Formula  Space group  Case  Functional  Remark  Result
Fe₂ScV (110)  P4/mmm  10.3 Å slab  r²SCAN+rVV10  doubtful: it includes the strain energy of another functional's geometry  E_surf 2.56 J/m2
AuCo₂Cu₂Hf₃  Ama2  -  PET-OMat-S (machine-learned potential)  -  bulk modulus K 143 GPa
Ta5Ti6NbAl12  I4/mmm  -  BEEF-vdW  doubtful: it includes the strain energy of another functional's geometry  mixing energy relative to TiNbAl₂ and TaTiAl₂ in the P4/mmm structure 0.991 meV atom⁻¹
MgCd4Hg3S8  P3m1  neutral Hg-on-Cd antisite (site 4 of 4), 48-atom cell  DFT (r2SCAN)  -  average outward breathing displacement of the defect's nearest neighbours 0.021 Å; greatest distance moved by any host atom 0.029 Å
MgNNiRh₂  P4/mmm  -  vdW-DF2  -  average DOS within approximately ±0.4 eV of the Fermi level 0.726 states/eV per atom
InSe₂Y (112̄0)  R3m  4.0 Å slab  hybrid DFT (HSE06)  -  average nearest-neighbor distance ⟨d_NN⟩ 2.796 Å; film thickness (nucleus to nucleus) 2.781 Å; minimum distance between any two atoms 2.706 Å
GePt₂Y  Pnma  point defect Si_Ge, 1 in every 8 substituted  hybrid DFT (HSE06)  -  average DOS within approximately ±0.4 eV of the Fermi level 0.284 states/eV per atom
Ag₆InSb  Pmm2  point defect Ag_In (q = 0), 32-atom host supercell  BLYP  -  average DOS within approximately ±0.4 eV of the Fermi level 0.279 states/eV per atom
MoSi2-type PdTi₂  -  point defect Al_Ti, 1 in every 18 substituted  DFT (PBEsol)  -  average DOS within approximately ±0.4 eV of the Fermi level 0.801 states/eV per atom
AsIn₄P₂Sb (112̄0)  P3m1  8.6 Å slab  hybrid DFT (HSE06)  -  electron affinity χ 3.67 eV
Cs₂I₆Po (111)  Fm3̄m  6.8 Å slab  DFT (PBEsol)  -  calculated E_g (direct) 1.815 eV
B₂Ta₃  P4/mbm  -  DFT (PBEsol)  -  average DOS within approximately ±0.4 eV of the Fermi level 0.280 states/eV per atom
AgIn₂NaTe₄  I4̄2m  -  DFT (r2SCAN)  -  E_f -0.53 eV atom⁻¹
Cu₂Ga₂ScY (112̄0)  P3̄m1  8.5 Å slab  HSE12  -  work function 4.10 eV
Cd₄MnS₅  I4̄  point defect P_S (next to 3 Cd and 1 Mn), 1 in every 15 substituted  DFT (PBEsol)  -  net μ_spin per cell 14 μ_B; largest local magnetic moment (spin contribution) 4.080 μ_B
Hf2Au3  P4/nmm  (110) surface, 9.9 Å film  DFT (r2SCAN)  -  work function 4.47 eV
MnZn2O3  Cc  neutral Zn vacancy (site 2 of 2), 36-atom cell  DFT (PBEsol)  doubtful: it relaxed to a cell whose proportions differ from the given one's by over 8%  net μ_spin per cell 2 μ_B; largest local magnetic moment (spin contribution) 3.941 μ_B
Ga₈Sr₃  P1̄  point defect V_Sr (q = 0) (14-fold site), in the gallium-rich limit, using a cell of 44 atoms  DFT (r2SCAN)  -  energy of formation 1.22 eV
Sn₃O₄ (tritin tetroxide)  P2₁/c  point defect Cd_Sn (6-fold site), 1 in every 12 substituted  DFT (LDA)  doubtful: it includes the strain energy of another functional's geometry  substitutional energy 3.88 eV
Zr2C  -  (001) film, about 9 Å thick  vdW-DF3-opt1  -  work function 3.71 eV
RuV₃  Cmcm  -  DFT (PBEsol)  -  V/N 12.9 Å³ per atom
CsMo₂O₈V (101̄0)  P3̄m1  9.8 Å slab  DFT (r2SCAN)  -  electron affinity χ 3.77 eV
orthorhombic calcium stannate (100)  -  5.7 Å slab  DFT (PBEsol)  -  electron affinity χ 3.70 eV
CeKS₄Si  P2₁  -  PBEsol+SOC  doubtful: the moment doesn't fit the electron count, so bands are partly filled on this k-mesh  largest local magnetic moment (spin contribution) 0.903 μ_B; largest magnitude of the atomic orbital moment μ_L 0.833 μ_B